First-principles data

- clean Cu(111) surface, N atom (bonded to 2 C and Zr; N-C 1.45 to 1.46 Å, N-Zr 2.08 Å) of intact adsorbed Zr(NEtMe)4, surface coverage 0.67 nm⁻²: r2SCAN+rVV10 height z (z = 0 at the top heavy atom of the adsorbate-free surface) 5.0 Å
- alpha-Al2O3 (R-3c), interstitial Si, charge +2, no free-carrier scattering, 1e20 defects/cm³: HSE06 (partly with r2SCAN force constants) + T-matrix and Boltzmann transport (remark: the same calculation in r2SCAN missed its lab check on dopants that give free carriers; the defect's scattering is probably a little low) lattice thermal conductivity perpendicular to the c axis at 300 K 24.0 W/(m·K), c-axis lattice thermal conductivity κL at 300 K 25.1 W/(m·K)
- second transition-state structure of OH⁻-induced Si-O bond rupture in aqueous Si(CH3)(OH)2-OSiH3 (low-k OSG cluster), no further explicit waters, etchant at 1 mol/L, associative path; at this point: Si-O breaks: ωB97M-V/SMD//B3LYP-D4 Si–O(leaving group) Wiberg bond index 0.24, partial charge on the central Si from IAO population analysis 1.80 e, net atomic charge of the leaving O from IAO population analysis -1.10 e
- monoclinic HfO2 (P21/c), Sr on Hf's site next to interstitial H, charge 0, spin 1/2, about C1 symmetry, nucleus: Sr with 7 O at 2.30 to 2.49 Å and 1 H at 2.75 Å, part of the defect, 2.36 Å from the atom with the most spin: DD-PBE0 on HSE06 geometries (remark: this charge is never the stable one) integrated spin magnetization in the atom's Voronoi volume 0.018 electrons
- free-standing (001) slab of monoclinic (P21/c) Hf0.5Zr0.5O2 with 6 cation layers, Hf/Zr alternating planes, 2×1 cell, bare surfaces, 2 Nd_Hf and 1 V_O per 53 Å² cell, dopants in the subsurface cation layer of the face whose vacuum level was lower before doping: r2SCAN+rVV10 (remark: this method missed its lab check; the doped film is only metastable; includes a move of the O vacancy to the surface) segregation energy relative to the film midplane, with E_seg < 0 meaning segregation is favourable 0.046 eV per Nd
- isolated slab with 6 metal-atom layers built from bulk P42/nmc Hf0.5Zr0.5O2 in the (101) orientation, indexed on a 3.6 × 3.6 × 5.2 Å cell, Hf and Zr in alternate planes, 1×2 cell, bare, doped with 2 Y for Hf and 1 O vacancy per 90 Å² cell, dopants in the second cation layer at the face with the lower vacuum level before doping: PBEsol on r2SCAN+rVV10 geometries (remark: not checked against measurements) E_sol (from bixbyite Y2O3, releasing m-HfO2) -0.674 eV per Y, change in vacuum level difference upon doping (initially higher-E_vac face minus initially lower-E_vac face) 0.29 eV
- short-circuited Ir(111)/Hf0.5Zr0.5O2(111)/Ir(111) capacitor with the film in the ferroelectric Pca2_1 phase, 6 cation planes thick, ordered alloy, fcc Ir strained to fit the film, abrupt single-domain model, polarization counted from cubic fluorite, with 1/2 H added for each outermost cation at its top interface, at the top electrode: PBEsol on r2SCAN+rVV10 geometries (remark: the same calculation in r2SCAN+rVV10 missed its lab check; includes any change in the interface's bonding) change in the interfacial barrier EC − EF on ferroelectric switching (P away from minus toward the electrode) 0.16 eV
- cubic magnesia (Fm-3m), point defect Pt_i, in the most stable geometry along its diffusion pathway: GGA-PBEsol (remark: not checked against measurements) trace of the relaxation volume tensor for q = +2, EF at the VBM 35.6 Å^3, relaxation volume for q = +2, EF at the CBM 55.1 Å^3